Calculated properties

[r2SCAN+rVV10] magnesium and tantalum co-doped AlN, hexagonal BN-like polymorph with planarity enforced, 25% and 12.5% of cation sites respectively, wz (0001) in-plane lattice, ε∥ = 0%, 1 SQS, Al30Mg12Ta6N48: CN_eff(Al) = 3.7, average bond length lav of Al = 1.853 angstrom, CN_eff(Ta) = 4.1, average bond length lav of Ta = 1.951 angstrom, CN_eff(Mg) = 3.9, average bond length lav of Mg = 1.980 angstrom
[r2SCAN+rVV10] rock-salt phase of Al0.75Sc0.25N containing 8.33 at.% Zn (cation basis) and 8.33 at.% O (anion basis), unstressed, disorder represented by a single Al32Sc12Zn4N44O4 quasirandom cell: CN_eff(Al) = 5.8, average bond length lav of Al = 2.052 angstrom, CN_eff(Sc) = 5.9, average bond length lav of Sc = 2.157 angstrom, CN_eff(Zn) = 5.7, average bond length lav of Zn = 2.148 angstrom
[r2SCAN+rVV10] polar orthorhombic (Pca21) ZrO2 with Al on 6.25% of the cation sites, Sc on 6.25% of the cation sites and compensating vacancies on 3.12% of the O sites, stress-free, one quasi-random Zr28Al2Sc2O62 cell (remark: a more distorted form of the stress-free polar phase is lower): CN_eff(Al) = 4.8, average bond length lav of Al = 1.882 angstrom, CN_eff(Zr) = 6.4, average bond length lav of Zr = 2.133 angstrom, CN_eff(Sc) = 6.5, average bond length lav of Sc = 2.137 angstrom
[r2SCAN+rVV10] rock salt AlN with O on 6.25% of the anion sites and compensating vacancies on 2.08% of the cation sites, stress-free, Al47N45O3 cell: CN_eff(Al) = 6.0, average bond length lav of Al = 2.011 angstrom, CN_eff(N) = 5.9, average bond length lav of N = 2.012 angstrom, CN_eff(O) = 4.9, average bond length lav of O = 2.002 angstrom
[r2SCAN+rVV10] tetragonal (P42/nmc) Hf0.5Zr0.5O2 with Al on 6.25% of the cation sites and compensating vacancies on 1.56% of the O sites, clamped to the polar phase's (001) plane at -2% biaxial strain, in its own lowest orientation, one quasi-random Hf15Zr15Al2O63 cell: CN_eff(Al) = 4.0, average bond length lav of Al = 1.816 angstrom, CN_eff(Hf) = 6.5, average bond length lav of Hf = 2.118 angstrom, CN_eff(Zr) = 6.7, average bond length lav of Zr = 2.138 angstrom
[r2SCAN+rVV10] (Ca, Si)-codoped Al0.67Sc0.33N in the rocksalt structure (4.17% and 4.17% of cation sites, respectively), unstressed, disorder represented by a single Al28Sc16Si2Ca2N48 quasirandom cell: CN_eff(Al) = 5.7, average bond length lav of Al = 2.068 angstrom, CN_eff(Sc) = 5.8, average bond length lav of Sc = 2.171 angstrom, CN_eff(Ca) = 5.9, average bond length lav of Ca = 2.264 angstrom
[r2SCAN+rVV10] zinc blende Al0.75Sc0.25N doped with Ge on 18.8% of cation sites, charge-compensated by cation vacancies on 6.25% of cation sites, unstressed, disorder represented by a single Al24Sc12Ge9N48 quasirandom cell: CN_eff(Al) = 3.9, average bond length lav of Al = 1.896 angstrom, CN_eff(Sc) = 3.9, average bond length lav of Sc = 2.082 angstrom, CN_eff(Ge) = 3.9, average bond length lav of Ge = 1.872 angstrom
[r2SCAN+rVV10] ZrO2 (polar orthorhombic, Pca2_1) co-doped with Al on 3.12% and Gd on 3.12% of cation sites, with charge-compensating vacancies on 1.56% of the O sublattice, unstressed, disorder represented by a single Zr30AlGdO63 quasirandom cell: CN_eff(Al) = 4.9, average bond length lav of Al = 1.882 angstrom, CN_eff(Zr) = 6.6, average bond length lav of Zr = 2.140 angstrom, CN_eff(Gd) = 6.9, average bond length lav of Gd = 2.293 angstrom